DFT results

Formula & Case & Method & Remark & Result \\
\hline
clean α-Al$_2$O$_3$(0001) surface & C atom (bonded to H and 3 F) of intact adsorbed CHF3, θ = 0.73 nm⁻² & r2SCAN ΔSCF on r2SCAN+rVV10 geometries & not checked against measurements & initial-state part of the C 1s shift (relative to C bonded to H and 3 F in gaseous CHF3) 0.59 eV \\
Ru(0001), with a quarter layer of O in hcp hollows (2×2) & C atom (bonded to 3 H and Si; C-Si 1.87 Å; one of 3 alike) of intact adsorbed SiMe4, coverage 0.99 per nm² & r2SCAN ΔSCF on r2SCAN+rVV10 geometries & not checked against measurements & initial-state part of the C 1s shift (relative to C bonded to 3 H and Si in gaseous SiMe4, after adding the adsorbate-free surface's work function) 0.71 eV \\
bare Mo(110) slab & C atom (bonded to 3 H and C) of intact adsorbed BuSH, θ = 0.89 nm⁻² & r2SCAN ΔSCF on r2SCAN+rVV10 geometries & not checked against measurements; at best metastable, as a reacted form is lower & initial-state part of the C 1s shift (relative to C bonded to 3 H and C in gaseous BuSH, after adding the adsorbate-free surface's work function) 0.69 eV \\
clean TiN(100) slab & C atom (bonded to H, 2 C and Zr; one of 5 alike) of intact adsorbed ZrCp(NMe2)3, θ = 0.86 nm⁻² & r2SCAN ΔSCF on r2SCAN+rVV10 geometries & not checked against measurements & initial-state part of the C 1s shift (relative to C bonded to H, 2 C and Zr in gaseous ZrCp(NMe2)3, after adding the adsorbate-free surface's work function) 0.19 eV \\